Calculated properties

Within r2SCAN on HSE06 geometries, Ni on C's site in C in Fd-3m (charge -2, spin 1, about C3v symmetry, nucleus: C with 3 C at 1.48 Å and 1 Ni at 1.77 Å, 1.77 Å from the atom with the most spin) (remark: in a test radical the isotropic part was over 25% off the all-electron value) is found to have an isotropic ¹³C hyperfine coupling a of -4.93 MHz and an axial ¹³C hyperfine coupling b (A∥ = a + 2b) of 0.82 MHz.
Within HSE06, a carbon–phosphorus defect pair (C_Si–P_Si) in 4H-SiC in P63mc, No. 186 (4H polytype, charge 0, spin 1/2, on the quasi-cubic site of Si and the quasi-cubic site of Si, about C1 symmetry, nucleus: C with 3 C at 1.56 to 1.57 Å, part of the defect and with the most spin) (remark: this charge is never the stable one) is found to have an isotropic ¹³C hyperfine coupling a of 127 MHz, an axial ¹³C hyperfine coupling b (A∥ = a + 2b) of 59.9 MHz, a net spin on the atom (in its Voronoi cell) of 0.563 electrons, a net s spin on the atom (in its PAW sphere) of 0.029 electrons and a net p spin on the atom (in its PAW sphere) of 0.327 electrons.